Computed values

TaNbC2 (P4/mmm), (110) surface, 8.9 Å film
functional: DFT (r2SCAN)
work function Φ: 3.41 eV

orthorhombic CoCuGaAs (Pmn2₁, no. 31), substitutional mercury impurity at the gallium site (HgGa), 1 of 8 replaced
functional: DFT (PBE)
N(E) within ~0.4 eV of EF: 0.450 states/eV per atom

orthorhombic PbSi₃C₂Ge₂ (Cmm2, no. 35)
functional: PET-MAD-S 1.6 (machine-learned potential)
formation energy per atom: 0.46 eV/atom

CsICl2 (R-3m), (11-20) surface, 12.0 Å film
functional: DFT (LDA)
ionization potential (IP): 5.90 eV

In2GaAlAs4 (Pmm2)
functional: MACE-MPA-0 (machine-learned potential)
V/N: 26.6 Å³/atom

monoclinic Ti₃W₃C₅ (Cm, no. 8)
functional: DFT (PBEsol)
a: 5.258 Å
b: 9.084 Å
c-axis length: 5.282 Å

hexagonal LaCrGe₃ (P6₃/mmc, no. 194), substitutional tungsten impurity at the chromium site (WCr), 16.7% W substitution
functional: DFT (PBEsol)
N(E) within ~0.4 eV of EF: 0.427 states/eV per atom
spin polarization near the Fermi level: -5.18 %
total magnetic moment per cell: 7.035 μB
largest local magnetic moment (spin contribution): 1.611 μB

3R-MoSe₂ (R3m, no. 160), atomically thin sheet, N = 2 layers
functional: HSE06@PBE
computed minimum direct band gap: 2.054 eV
experiment: bulk MoSe2 (2H, P63/mmc): smallest direct gap 1.69 eV (single crystal, 77 K, A exciton series limit, E perpendicular to c, exciton absorption series)

trigonal Na₃ClI₂ (112̄0) (P3̄m1, no. 164), 4.4 Å thick film
functional: BLYP
remark: doubtful: it includes the strain energy of another functional's geometry
surface energy σ: 0.11 J/m2

rhombohedral In₂O₃ (0001), 12.1 Å thick film
functional: DFT (PBEsol)
CBM depth below vacuum: 5.13 eV
experiment: In2O3 (Ia-3): electron affinity 4.5 eV

monoclinic ZrSnS₂Se₂ (P2/m, no. 10), atomically thin sheet, 1L nanosheet
functional: PBE+D3(BJ)
energy of cleavage: 0.37 J/m2

B1 InP (110), 5.8 Å thick film
functional: rev-vdW-DF2
remark: doubtful: it includes the strain energy of another functional's geometry
surface energy σ: 0.89 J/m2
experiment: InP (F-43m): surface energy 0.86 J/m² (single crystal, (110) face, indentation bend fracture)

trigonal MgCdZnO₃ (112̄0) (P3m1, no. 156), 9.3 Å thick film
functional: DFT (PBEsol)
ionization potential (IP): 5.13 eV

Pd, slab model of the (111) surface, approximately 9 Å thick, with Ag on the outermost Pd sites
functional: DFT (PBE)
N(E) within ~0.2 eV of EF: 0.745 states/eV per atom

orthorhombic NbMn (Cmmm, no. 65)
functional: DFT (PBE)
total magnetic moment per atom: 0.32 Bohr magnetons per atom

alpha-quartz SiO₂ (P3₂21, no. 154)
functional: DFT (LDA)
computed band gap: 5.52 eV
experiment: band gap 8.9 eV (α-quartz)

orthorhombic Si₂N₂O (110) (Cmc2₁, no. 36), 14.1 Å thick film
functional: DFT (r2SCAN)
computed band gap: 4.33 eV

beta-Nb₂N, neutral oxygen interstitial defect (Oᵢ), 27-atom simulation cell, N-rich chemical potentials
functional: MACE-MPA-0 (machine-learned potential)
defect formation energy: -1.97 eV

CaF2 (Pmc21), (010) surface, 16.7 Å film
functional: DFT (r2SCAN)
surface energy σ: 0.79 J/m2
experiment: CaF2 (Fm-3m): surface energy 0.45 J/m² (298 K)

orthorhombic TaNbCN (Pmm2, no. 25)
functional: DFT (r2SCAN)
N(E) within ~0.4 eV of EF: 0.506 states/eV per atom

orthorhombic Nb₂AlGa₅ (Cmmm, no. 65)
functional: DFT (PBE)
average nearest-neighbor distance around Al (CN = 12): 2.836 Å

monoclinic WAs₂ (C2/m, no. 12), neutral arsenic-site vacancy (VAs) (8-fold site), 36-atom simulation cell, As-rich chemical potentials
functional: DFT (PBE)
defect formation energy: 1.90 eV

orthorhombic In₃Ga₃PAs₅ (Pmm2, no. 25), substitutional sulfur impurity at the arsenic site (SAs) (site 2 of 3), 20% S substitution
functional: DFT (r2SCAN)
a: 4.137 Å
b: 12.65 Å
c-axis length: 5.798 Å
mean dopant-site bond length (CN = 4): 2.566 Å
lattice volume change on a per-atom basis: 0.837 %

tetragonal TaTe₄ (100) (P4/mcc, no. 124), 13.2 Å thick film
functional: DFT (LDA)
work function Φ: 5.01 eV